Simulation summary

[HSE06-D3(BJ)//r2SCAN+rVV10] amorphous Ta2O5 surface with an OH density of 4.7 nm⁻² and chemisorbed O-Ru(EtCp)* formed when Ru(EtCp)(dmpd) reacts at O-H* and releases Hdmpd, reaction Ru(EtCp)* + H2 → RuH(EtCp)* + H* (with that H on an atom that held the fragment), simulation cell cross-section 1.27 nm² (remark: not checked against measurements; a bond of the adsorbed molecule is much longer than in the gas; one patch of a glass that a learned potential made; the precursor's own reaction is doubtful; the slab has a lower form): reaction barrier from the adsorbed state = 1.21 eV
[HSE06-D3(BJ)//r2SCAN+rVV10] F-terminated amorphous SiO2 (4.1 F nm⁻²), reaction MoOCl4 → MoOCl4* (with its Mo=O added across a bond of the surface's Si, which opens), simulation cell cross-section 1.45 nm² (remark: r2SCAN+rVV10 missed its lab check on barriers; a higher saddle may lie on the way; one patch of a glass that a learned potential made; the slab has a lower form): reaction barrier from the adsorbed state = 1.62 eV, transition-state energy referenced to the reactants at infinite separation = 0.74 eV
[RPBE//r2SCAN+rVV10] Mo(110), with half a layer of O in threefold hollows (2×1), reaction HfCp(NMe2)3 → Hf(NMe2)3* + C5H5* (HfCp(NMe2)3 = (cyclopentadienyl)tris(dimethylamido)hafnium), 1.12 nm² cell (remark: r2SCAN+rVV10 missed its lab check on barriers; a higher saddle may lie on the way; crowded by its periodic images; the saddle may be that of another motion): reaction barrier from the adsorbed state = 0.76 eV, transition-state energy referenced to the reactants at infinite separation = 2.71 eV
[optB88-vdW//r2SCAN+rVV10] clean (0001) facet of Ru, reaction HfCp(NMe2)3 → C11H22HfN3* + H* (by C-H scission; HfCp(NMe2)3 = (cyclopentadienyl)tris(dimethylamido)hafnium) at a full inhibitor layer of (dimethylamino)trimethylsilane (bound by SiMe3(NMe2) → SiC5H14N* + ½ H2; 1.9 per nm²), simulation cell cross-section 1.57 nm² (remark: not checked against measurements; an unconfirmed saddle; the inhibitors move aside, over an unknown barrier): reaction barrier from the adsorbed state = 1.25 eV
[HSE06-D3(BJ)//r2SCAN+rVV10] amorphous Si3N4 surface with 4.3 F atoms and 4.3 NH groups per nm², reaction N-H* + Ru(PhEt)(Et-chd) → N-Ru(PhEt)(Et-chd·H)* (Ru(PhEt)(Et-chd) = (1-ethyl-1,4-cyclohexadiene)(ethylbenzene)ruthenium), simulation cell cross-section 1.16 nm² (remark: r2SCAN+rVV10 missed its lab check on barriers; a lower path may exist; crowded by its periodic images; its edge-sharing tetrahedra may be unusually reactive; one patch of a glass that a learned potential made; the saddle may be that of another motion; the slab has a lower form): reaction barrier from the adsorbed state = 1.75 eV
[HSE06-D3(BJ)//r2SCAN+rVV10] 4H-SiC(0001), with one H on each top Si atom, reaction Ru(PhEt)(Et-chd) → Ru(PhEt)* + Et-chd (Ru(PhEt)(Et-chd) = (1-ethyl-1,4-cyclohexadiene)(ethylbenzene)ruthenium), 0.98 nm² cell (remark: r2SCAN+rVV10 missed its lab check on barriers; a lower path may exist; a structure isn't fully relaxed; crowded by its periodic images; on the hexagonally stacked one of this polytype's two terraces; the saddle may be that of another motion): reaction barrier from the adsorbed state = 1.72 eV, transition-state energy referenced to the reactants at infinite separation = 0.79 eV
[ωB97M-V//r2SCAN+rVV10] aminated monoclinic HfO2(001), with 3.8 bridging NH2 and 3.8 bridging OH per nm², reaction MoO2Cl2 → MoO2Cl* + Cl*, 1.06 nm² cell (remark: r2SCAN+rVV10 missed its lab check on barriers; a lower path may exist; the slab has a lower form): reaction barrier from the adsorbed state = 0.83 eV, transition-state energy referenced to the reactants at infinite separation = -1.17 eV
[rev-vdW-DF2//r2SCAN+rVV10] clean (110) facet of Cu, reaction Ru(EtCp)2 → Ru(EtCp)* + EtCp* (Ru(EtCp)2 = bis(ethylcyclopentadienyl)ruthenium), simulation cell cross-section 1.08 nm² (remark: r2SCAN+rVV10 missed its lab check on barriers; crowded by its periodic images; the saddle covers only part of the step): reaction barrier from the adsorbed state = 1.15 eV
[r2SCAN+rVV10] clean (0001) facet of Co, reaction Ru(cymene)(chd) → Ru(cymene)* + chd* (Ru(cymene)(chd) = (1,3-cyclohexadiene)(p-cymene)ruthenium), simulation cell cross-section 1.47 nm² (remark: this method missed its lab check on barriers; a lower, reacted state exists): reaction barrier from the adsorbed state = 1.06 eV
[r2SCAN+rVV10] W native oxide, modeled as a-WO3 with 4.1 OH/nm², reaction O-H* + Ru(EtCp)(dmpd) → O-Ru(dmpd)* + EtCpH (Ru(EtCp)(dmpd) = (2,4-dimethylpentadienyl)(ethylcyclopentadienyl)ruthenium), simulation cell cross-section 1.46 nm² (remark: this method missed its lab check on barriers; one patch of a glass that a learned potential made): reaction barrier from the adsorbed state = 0.77 eV, transition-state energy referenced to the reactants at infinite separation = -0.33 eV
[RPBE//r2SCAN+rVV10] disordered RuO2 layer on Ru(0001), with 3.8 OH per nm² (a model of ruthenium's native oxide), reaction Ru(EtCp)2 → C14H17Ru* + H* (by C-H scission; Ru(EtCp)2 = bis(ethylcyclopentadienyl)ruthenium), 1.57 nm² cell (remark: r2SCAN+rVV10 missed its lab check on barriers; an approximate top, which may be no true saddle; its electronic state is in doubt; one patch of a glass that a learned potential made): reaction barrier from the adsorbed state = 0.85 eV, transition-state energy referenced to the reactants at infinite separation = 1.37 eV
[RPBE//r2SCAN+rVV10] clean TiN(100) surface, reaction C4H4N* + H2 → pyrrole + H* at a full inhibitor layer of pyrrole (bound by pyrrole → C4H4N* + ½ H2; 3.9 per nm²), simulation cell cross-section 1.78 nm² (remark: r2SCAN+rVV10 missed its lab check on layers' densities and losses; a lower path may exist; includes a rearrangement of the surface): reaction barrier from the adsorbed state = 1.25 eV